Simulation summary

Calculations on orthorhombic PdSi(101)/rock-salt NaI(110), lattice match 2 with r2SCAN+rVV10 yield a smallest cross-interface atomic separation of 2.85 angstrom and an interface dipole Δ of 1.05 eV.
With r2SCAN+rVV10, we obtain for I41/amd Mo2N(001) on Fm-3m MgO(100) (remark: this method failed a lab check: work of separation) an interface separation energy of 2.38 J/m^2.
With r2SCAN+rVV10 with HSE06 band edges, we obtain for monolayer BiBrTe stacked on monolayer antimonene (remark: this method failed a lab check: barrier for holes) a ΔE_v (antimonene relative to BiBrTe) of 1.02 eV.
Calculations on tetragonal W2B(101)/orthorhombic NbB(111) with r2SCAN+rVV10 yield an interface separation energy of 6.56 J/m^2, a smallest cross-interface atomic separation of 2.28 angstrom and a contact potential V_c of 0.142 eV.
Calculations on hexagonal C(0001)/hexagonal Si3N4(10-10) with r2SCAN+rVV10 (remark: this method failed a lab check: work of separation) yield an interface separation energy of 0.439 J/m^2.
With r2SCAN+rVV10 with HSE06 band edges, we obtain for the trigonal MgBr2(0001)/monoclinic Cu2SiSe3(010) heterointerface a ΔE_v (MgBr2 relative to Cu2SiSe3) of -2.32 eV and a ΔE_c (MgBr2 relative to Cu2SiSe3) of 1.73 eV.
Calculations on cubic RbMnF3(100)/orthorhombic BaTiO3(100) with r2SCAN+rVV10 yield an interface separation energy of 1.64 J/m^2, a smallest cross-interface atomic separation of 2.08 angstrom and an interface dipole Δ of 2.27 eV.
With DFT-PBEsol, we obtain for Zr3Ti3BeGe2 in No. 189 a modulus of rigidity of 78 GPa and an elastic modulus (E) of 195 GPa.